Simulation summary

r²SCAN run on Zr₂B [R3m] finished: energy of formation = -0.5 eV per atom
r²SCAN+U run on NiB₂S₄O₁₆ [C2/c] finished: energy of formation = -1.7 eV per atom
r²SCAN+rVV10 run on CaGa2Bi2 [R-3m] finished: energy of formation = -0.4 eV per atom
r²SCAN run on Pt4B [P4/nmm] finished: energy of formation = -0.1 eV per atom
r²SCAN run on YSbO₄ [P-1] finished: energy of formation = -2.6 eV per atom
r²SCAN run on Pt₆PdTi [P4/mmm] finished: energy of formation = -0.5 eV per atom
r²SCAN run on Ba4Pd3 [I-43d] finished: energy of formation = -0.5 eV per atom
r²SCAN run on ZnRh₂Ti [P4/mmm] finished: energy of formation = -0.8 eV per atom
r²SCAN run on Al₃NiCa₃Ge₂ [P-62m] finished: energy of formation = -0.6 eV per atom
r²SCAN run on Rb3Na2AgF9 [C2/m] finished: energy of formation = -2.4 eV per atom
r²SCAN run on Ga₃Zn₈Ca₃ [Immm] finished: energy of formation = -0.3 eV per atom
r²SCAN run on RuNiAs₄ [P2/m] finished: energy of formation = -0.3 eV per atom
r²SCAN+rVV10 run on VBSe₃ [R-3] finished: energy of formation = -0.5 eV per atom
r²SCAN run on Sn₈AuLa₂ [P4/mmm] finished: energy of formation = -0.3 eV per atom
r²SCAN+rVV10 run on CuRb₃Se₂ [R-3c] finished: energy of formation = -1.0 eV per atom
r²SCAN run on YZnSn [P63/mmc] finished: energy of formation = -0.7 eV per atom
r²SCAN run on TaW5Mo2 [Pbam] finished: energy of formation = -0.1 eV per atom
r²SCAN+U run on UInLiCl₆ [P-31c] finished: energy of formation = -1.8 eV per atom
r²SCAN run on AuRhTi [Imm2] finished: energy of formation = -0.6 eV per atom
r²SCAN run on PtNi₃La₂Si₄ [P-4m2] finished: energy of formation = -0.9 eV per atom
r²SCAN+U run on Ag2Cu2AsO6 [C2/m] finished: energy of formation = -0.8 eV per atom
r²SCAN+rVV10 run on Hg₂Tl₂Se₂S [P-1] finished: energy of formation = -0.3 eV per atom
r²SCAN run on Sr4Pd3Si [Pmm2] finished: energy of formation = -0.6 eV per atom
r²SCAN+rVV10 run on C₁₇H₂₃Cl₂N₃O₂Zn [P1] finished: energy of formation = -0.2 eV per atom